Calculated properties

HSE06 run on CuNbS₂ (P6₃mc, no. 186) finished: magnetic moment = 0.0 μB/atom